1. Ir4Co, (0001) film, about 11 Å thick ({111} on the underlying cubic axes), with Ru for the outermost Ir: LDA electronic DOS in a window of about ±0.2 eV centered on the Fermi energy 1.410 states/eV per atom, spin polarization ratio near the Fermi energy -2.44 %, largest on-site spin moment 1.230 μ_B
2. NiTaP(100) surface (Pnma), slab thickness = 9.1 Å: PBEsol electronic DOS in a window of about ±0.2 eV centered on the Fermi energy 0.595 states/eV per atom
3. Au$_{4}$Sc(001) surface (I4/m), slab thickness = 8.1 Å: optB86b-vdW electronic DOS in a window of about ±0.2 eV centered on the Fermi energy 0.534 states/eV per atom
4. Fe$_{2}$PrSi$_{2}$ (I4/mmm): r2SCAN (remark: doubtful: it relaxed to a cell whose proportions differ from the given one's by over 8%) electronic DOS in a window of about ±0.2 eV centered on the Fermi energy 1.186 states/eV per atom, spin polarization ratio near the Fermi energy 71.47 %, largest on-site spin moment 2.594 μ_B
5. MoW$_{2}$Ta$_{3}$(010) surface (Cmmm), slab thickness = 6.8 Å: HSE06 electronic DOS in a window of about ±0.2 eV centered on the Fermi energy 0.802 states/eV per atom
6. InAu$_{2}$Ni, (100) thin film, t$_{film}$ ≈ 8 Å, surface ∥ parent {110}_tet, Ag replacing the outermost In: vdW-DF-C09 (remark: doubtful) electronic DOS in a window of about ±0.2 eV centered on the Fermi energy 0.528 states/eV per atom
7. ordered Ta$_{0.5}$Nb$_{0.5}$Au(010) surface (Cmm2), slab thickness = 6.3 Å: MS-B86bl electronic DOS in a window of about ±0.2 eV centered on the Fermi energy 0.736 states/eV per atom
8. IrCr(11$\bar{2}$0) surface (P$\bar{6}$m2), slab thickness = 12.0 Å: HSE06 electronic DOS in a window of about ±0.2 eV centered on the Fermi energy 0.703 states/eV per atom
9. BaCaPt (P4/nmm): r2SCAN (remark: doubtful) electronic DOS in a window of about ±0.2 eV centered on the Fermi energy 0.480 states/eV per atom
10. FePdAl2 (P4/mmm), (110) surface, 6.2 Å film: BEEF-vdW electronic DOS in a window of about ±0.2 eV centered on the Fermi energy 0.807 states/eV per atom, spin polarization ratio near the Fermi energy -43.28 %, largest on-site spin moment 1.808 μ_B
11. NbRu3Ge2 (P4/mmm), (101) surface, 11.4 Å film: vdW-DF-cx electronic DOS in a window of about ±0.2 eV centered on the Fermi energy 0.607 states/eV per atom
12. Hf3Au5 (P4/mmm), (110) surface, 9.9 Å film: LDA electronic DOS in a window of about ±0.2 eV centered on the Fermi energy 0.548 states/eV per atom
13. Cu$_{4}$Co, (0001) thin film, film thickness ~10 Å, {111}-oriented with respect to the parent cubic axes, Ag in place of the outermost Cu: HSE06 electronic DOS in a window of about ±0.2 eV centered on the Fermi energy 0.248 states/eV per atom, spin polarization ratio near the Fermi energy -2.09 %, largest on-site spin moment 2.115 μ_B
14. NiPt$_{5}$Fe$_{6}$(001) surface (Immm), slab thickness = 5.6 Å: r2SCAN electronic DOS in a window of about ±0.2 eV centered on the Fermi energy 0.866 states/eV per atom, spin polarization ratio near the Fermi energy -61.80 %, largest on-site spin moment 3.417 μ_B
15. Ti6GaC (R-3), (11-20) surface, 11.6 Å film: LDA electronic DOS in a window of about ±0.2 eV centered on the Fermi energy 1.249 states/eV per atom
16. Sn$_{3}$Pt$_{2}$ (R$\bar{3}$c): PBEsol (remark: doubtful) electronic DOS in a window of about ±0.2 eV centered on the Fermi energy 0.356 states/eV per atom